First-principles data

At the DFT (r2SCAN) level, orthorhombic Sn2In3Au3Pt2Zr5 (0 7 1) in Imm2 (remark: may be polar) shows a surface formation energy of 1.65 J m-2.
According to DFT (r2SCAN), orthorhombic SrSc2O4 (strontium scandate) in Cmcm has a cell volume per atom of 12.6 Å3/atom.
At the DFT (r2SCAN) level, trigonal Re2SnO6 in P-31m shows a bulk modulus of 252 GPa.
At the a learned potential, on a structure that the potential relaxed and DFT didn't level, tetragonal NbLa2BaN4F in I4/mcm shows an equilibrium volume V_0 from ML force field relaxation only (no DFT relaxation) of 16.41 Å3/atom, an energy of formation ΔE_f from a machine-learned interatomic potential at the geometry optimized with that potential rather than DFT of -1.791 eV atom⁻¹ and an energy relative to competing phases from a machine-learning potential, on a geometry optimized with the potential but not with DFT of 39 meV/atom.